Computed values

| Crystal | Symmetry | System | Functional | Remark | Result |
|---|---|---|---|---|---|
| hydroxylated hexagonal La₂O₃(0001) at a coverage of 10.0 OH per nm² | - | reaction O-H* + HfCl4 → O-HfCl3* + HCl (first ligand exchange), 1.20 nm² cell | transition-state theory on HSE06-D3(BJ)//r2SCAN+rVV10 | r2SCAN+rVV10 missed its lab check on barriers; a higher saddle may lie on the way; a lower path may exist; other bonds change too; the saddle may be that of another motion | log10 of the rate constant of crossing the barrier in s⁻¹ (from the adsorbed state, 100 °C) -14.7; log10 of the rate constant of crossing the barrier in s⁻¹ (from the adsorbed state, 200 °C) -8.9; log10 of the rate constant of crossing the barrier in s⁻¹ (from the adsorbed state, 300 °C) -5.1; log10 of the rate constant of crossing the barrier in s⁻¹ (from the adsorbed state, 400 °C) -2.4 |
| the gas-phase ion-pair formation e⁻ + NbBr → Nb⁺ + Br⁻ + e⁻ | - | - | PBE0-D3(BJ)//ωB97X-D3(BJ) | not checked against measurements; an atom's spin-orbit lowering may be too small | thermochemical threshold energy at 0 K 7.47 eV |
| monoclinic HfO₂ | - | F–H complex (Fᵢ–Hᵢ), net spin 1 μB at charge -1 and 0 μB at charge -2, in a metastable form at charge -1 | DD-r2SCAN | one charge is never the lowest (negative U); the pair isn't bound at some charges | transition level above valence band (-1/-2) 3.27 eV; transition level below conduction band (-1/-2) 3.31 eV |
| Si | Fd3̄m | H interstitial at the 30° Shockley partial dislocation, Burgers vector 1/6⟨112⟩, line along ⟨110⟩, glide plane (111), core structure: glide set, with its core atoms paired along the line, one defect per 15.4 Å of line | r²SCAN | this method missed its lab check | binding energy to the dislocation (positive if they attract, Fermi level 0.14 eV above the valence band) 0.64 eV; binding energy to the dislocation (positive if they attract, Fermi level 0.73 eV above the valence band) 0.68 eV |